* adsorbate-free β-Si3N4(0001), N atom (bonded to 2 C and Hf) of intact adsorbed Hf(NEtMe)4, coverage = 0.67/nm2: r2SCAN+rVV10 (remark: the surface is metastable, as it has a lower form; partly dissociated, with a bond stretched by over 18%) distance from N to its nearest bonded C neighbour 1.45 Å, N-C bond length (max) 1.46 Å, r(N-Hf) 2.12 Å, z − z(top heavy atom of the adsorbate-free surface) 3.2 Å
* bare, distorted (100) surface of cubic TaN, N atom (in C6H18N3Sn; bonded to 2 C and Sn) of reacted Sn(NMe2)4 (split into C6H18N3Sn (on Ta) and C2H6N (on Ta)), coverage = 0.65/nm2: r2SCAN+rVV10 (remark: the thin slab distorts; the surface is metastable, as it has a lower form; other products may be lower) distance from N to its nearest bonded C neighbour 1.44 Å, N-C bond length (max) 1.45 Å, r(N-Sn) 2.05 Å, z − z(top heavy atom of the adsorbate-free surface) 4.0 Å
* bare Ge(100), with buckled dimers (p(2×2)), N atom (bonded to 2 C and Zr) of intact adsorbed ZrCp(NMe2)3, coverage 0.78 per nm²: r2SCAN+rVV10 distance from N to its nearest bonded C neighbour 1.44 Å, N-C bond length (max) 1.45 Å, r(N-Zr) 2.00 Å, z − z(top heavy atom of the adsorbate-free surface) 3.4 Å
* bare C54-TiSi2(001), N atom (bonded to 2 C and Sn; one of 2 alike) of intact adsorbed Sn(NMe2)4, coverage 0.64 per nm²: r2SCAN+rVV10 (remark: the thin slab distorts; the surface is metastable, as it has a lower form; partly dissociated, with a bond stretched by over 18%; at best metastable, as a reacted form is lower) distance from N to its nearest bonded C neighbour 1.44 Å, N-C bond length (max) 1.45 Å, r(N-Sn) 2.08 Å, z − z(top heavy atom of the adsorbate-free surface) 3.7 Å
* clean Al(111), N atom (bonded to 2 C and Zr) of intact adsorbed ZrCp(NMe2)3, coverage = 0.91/nm2: r2SCAN+rVV10 (remark: partly dissociated, with a bond stretched by over 18%) distance from N to its nearest bonded C neighbour 1.45 Å, N-C bond length (max) 1.46 Å, r(N-Zr) 2.09 Å, z − z(top heavy atom of the adsorbate-free surface) 4.3 Å
* clean (10-10) surface of AlN, N atom (in C9H24HfN3; bonded to 2 C and Hf) of reacted Hf(NEtMe)4 (split into C9H24HfN3 (on Al and N) and C3H8N (on Al)), coverage = 0.59/nm2: r2SCAN+rVV10 (remark: other products may be lower) distance from N to its nearest bonded C neighbour 1.45 Å, N-C bond length (max) 1.46 Å, r(N-Hf) 2.07 Å, z − z(top heavy atom of the adsorbate-free surface) 3.8 Å
* Ru(0001) with 1 ML of H in fcc sites, N atom (in C16H41HfN4, which has no bond to the surface; bonded to 2 C and Hf; one of 3 alike) of reacted Hf(NEt2)4 (turned into C16H41HfN4 (with H from the slab, with no bond to the surface)), coverage = 0.63/nm2: r2SCAN+rVV10 (remark: other products may be lower) distance from N to its nearest bonded C neighbour 1.46 Å, N-C bond length (max) 1.47 Å, r(N-Hf) 2.00 Å, z − z(top heavy atom of the adsorbate-free surface) 4.4 Å
* aminated monoclinic HfO2(001), with 3.8 bridging NH2 and 3.8 bridging OH per nm², N atom (in C8H25N4Sn; bonded to 2 C and Sn; one of 2 alike) of reacted Sn(NMe2)4 (turned into C8H25N4Sn (with H from the slab, on Hf and N)), coverage 0.95 per nm²: r2SCAN+rVV10 (remark: the surface is metastable, as it has a lower form; other products may be lower) distance from N to its nearest bonded C neighbour 1.44 Å, N-C bond length (max) 1.45 Å, r(N-Sn) 2.08 Å, z − z(top heavy atom of the adsorbate-free surface) 3.6 Å
* α-cristobalite SiO2(101) with 4.9 Q³ silanols/nm², N atom (in C8H23N4Ta; bonded to 2 C and Ta) of the adsorbed product of the step O-Ta(NMe2)4* + H → O-Ta(NMe2)3(NMeCH2)* + H2 (earlier: Ta(NMe2)5 binds at O-H and loses NMe2 as HNMe2), coverage = 0.61/nm2: r2SCAN+rVV10 (remark: the product may have lower forms) distance from N to its nearest bonded C neighbour 1.34 Å, N-C bond length (max) 1.46 Å, r(N-Ta) 2.12 Å, z − z(top heavy atom of the adsorbate-free surface) 4.1 Å
* clean wurtzite ZnO(10-10), N atom (in C2H6N; bonded to 2 C, and to 2 Zn of the surface) of the adsorbed product of the step Zr(NMe2)4 → Zr(NMe2)3* + NMe2*, coverage = 0.75/nm2: r2SCAN+rVV10 (remark: the product may have lower forms) distance from N to its nearest bonded C neighbour 1.46 Å, N-C bond length (max) 1.47 Å, minimum N–Zn bond distance to the substrate 2.05 Å, d_max(N–Zn) to the surface 2.07 Å, z − z(top heavy atom of the adsorbate-free surface) 1.6 Å